First-principles data

## Pnnm OsP2(101) on F-43m GaAs(110), fit 2
r²SCAN+rVV10 results
work of separation: 1.48 J/m²
shortest distance across: 2.33 Å
interface dipole: 0.393 eV

## monolayer WTe2 stacked on monolayer Mo0.75W0.25Te2
r²SCAN+rVV10 with HSE06 band edges results
remark: this method failed a lab check: barrier for holes
hole barrier from the lower sheet into the upper: -0.255 eV

## P4/nmm CaHBr(001) on Amm2 KNbO3(010)
r²SCAN+rVV10 with HSE06 band edges results
valence offset (film less substrate): 1.74 eV
conduction offset (film less substrate): 3.61 eV

## Li2HfF6 (#162)
r2SCAN meta-GGA results
formation energy: -3.71 eV/atom

## amorphous ZrO2–NbSn interface
r2SCAN meta-GGA results
remark: a learned potential made the glass
work function of the parted electrode: 4.28 eV
unrelaxed work of separation: 0.696 J/m²

## Fm-3m NiSi2(110) on P-3m1 Mg3Nb6O11(11-20)
r²SCAN+rVV10 results
shortest distance across: 1.69 Å
interface dipole: 1.30 eV

## R-3m CuRhO2(01-12) on P42/mnm SnO2(101), fit 2
r²SCAN+rVV10 results
work of separation: 1.68 J/m²
shortest distance across: 1.97 Å
interface dipole: -1.20 eV

## ZrNCl monolayer contacted by Os(0001)
r²SCAN+rVV10 results
unrelaxed work of separation: 0.345 J/m²
spacing: 3.49 Å
work function of the contact: 5.44 eV
change of vacuum level on adding the sheet: -0.558 eV

## WO3(010)/Au(111) interface
r²SCAN+rVV10 results
remark: this method failed a lab check: a work of adhesion's change between two substrates
work of separation: 0.400 J/m²
work of adhesion (at most twice the metal's surface energy): 0.401 J/m²
contact angle: 132 degrees

## cubic ScSb(100) on hexagonal CuAlO2(10-10)
r²SCAN+rVV10 results
remark: this method failed a lab check: work of separation
work of separation: 0.567 J/m²

## tetragonal TiH2(101) on triclinic HfZrO4(110) [baddeleyite (110)]
r²SCAN+rVV10 results
remark: this method failed a lab check: work of separation
work of separation: 1.30 J/m²

## CrY on amorphous ZrO2
r2SCAN meta-GGA results
remark: a learned potential made the glass
work function of the parted electrode: 3.08 eV
unrelaxed work of separation: 4.20 J/m²

## TiN(001) on KBr(001) (rock salt structure)
r²SCAN+rVV10 results
spacing: 3.16 Å

## film of trigonal Cs2PtC2(10-10) on tetragonal SnO2(100)
r²SCAN+rVV10 with HSE06 band edges results
valence offset (film less substrate): 3.80 eV
conduction offset (film less substrate): 2.46 eV

## Al0.3125Ga0.6875Sb/InAs on GaSb(001)
HSE06 + SOC results
electron barrier from the first layer into the second: -1.19 eV
hole barrier from the first layer into the second: 0.469 eV
theoretical first layer's gap: 0.984 eV
theoretical second layer's gap: 0.263 eV

## film of monoclinic Zn3Mo2O9(10-2) on TiO2(110) (P42/mnm), lattice match 2
r²SCAN+rVV10 with HSE06 band edges results
valence offset (film less substrate): 0.424 eV
conduction offset (film less substrate): 1.45 eV

## L12 NbIr3(100) on hexagonal InN(10-10)
r²SCAN+rVV10 results
shortest distance across: 1.98 Å
interface dipole: 0.549 eV

## trigonal CaCd2P2(10-11) on cubic BaSnO3(100)
r²SCAN+rVV10 results
work of separation: 1.63 J/m²
shortest distance across: 2.39 Å
interface dipole: 0.309 eV

## C2/m Pt3Si(110) on P-3m1 La2O2S(0001)
r²SCAN+rVV10 with HSE06 band edges results
remark: this method failed a lab check: a barrier's change between two metals on one substrate
electron barrier: 1.88 eV
hole barrier: 2.21 eV

## I-4 Ni3P(100) on Fm-3m InTe(100)
r²SCAN+rVV10 results
work of separation: 1.78 J/m²
shortest distance across: 2.51 Å
contact potential: 0.354 eV

## La0.5Y0.5InO3–Ba0.5Sr0.5TiO3 heterointerface grown on NdScO3(001)
a dielectric-dependent hybrid + SOC results
hole barrier from the first layer into the second: -0.258 eV
theoretical first layer's gap: 4.83 eV
theoretical second layer's gap: 3.18 eV

## tetragonal BaMoO4(001) on orthorhombic SiS2(010)
r²SCAN+rVV10 results
work of separation: 0.336 J/m²
shortest distance across: 3.10 Å
interface dipole: 0.193 eV

## P-4m2 HgCdTe2(100) [zincblende (110)] on I4/mmm Ba2HfS4(001)
r²SCAN+rVV10 with HSE06 band edges results
valence offset (film less substrate): 1.05 eV
conduction offset (film less substrate): -0.144 eV

## film of rhombohedral Sb2Te2Se(0001) on cubic GaAs(111)A, lattice match 2
r²SCAN+rVV10 with HSE06 band edges results
valence offset (film less substrate): -0.361 eV

## film of rhombohedral GeTe(11-20) on orthorhombic Si2CN4(100)
r²SCAN+rVV10 with HSE06 band edges results
valence offset (film less substrate): 2.14 eV
conduction offset (film less substrate): -2.92 eV

## monoclinic CuAl(001) on hexagonal WC(10-10)
r²SCAN+rVV10 results
work of separation: 3.61 J/m²
shortest distance across: 2.07 Å
contact potential: -1.40 eV

## bcc W(111) on orthorhombic ZrPtGe(001)
r²SCAN+rVV10 results
work of separation: 4.43 J/m²
shortest distance across: 2.61 Å
contact potential: -0.500 eV

## cubic SrZrO3(100) on tetragonal BaTiO3(100)
r²SCAN+rVV10 results
work of separation: 3.17 J/m²
shortest distance across: 1.91 Å
interface dipole: -2.47 eV

## Fm-3m Au(111) on P3121 GaAsO4(0001), fit 3
r²SCAN+rVV10 results
remark: this method failed a lab check: work of separation
work of separation: 0.897 J/m²

## monoclinic Ba3As14(010) on cubic GaAs(110)
r²SCAN+rVV10 results
work of separation: 0.598 J/m²
shortest distance across: 2.54 Å
interface dipole: -0.612 eV

## LaScO3(001)/Cr(110) interface
r²SCAN+rVV10 results
remark: this method failed a lab check: a work of adhesion's change between two substrates
work of separation: 2.06 J/m²
work of adhesion (at most twice the metal's surface energy): 2.06 J/m²
contact angle: 110 degrees

## I4mm Pb2ZrTiO6(110) [perovskite (100)] on Cmcm Sr3Sn2O7(100)
r²SCAN+rVV10 results
work of separation: 2.82 J/m²
shortest distance across: 1.94 Å
interface dipole: 1.42 eV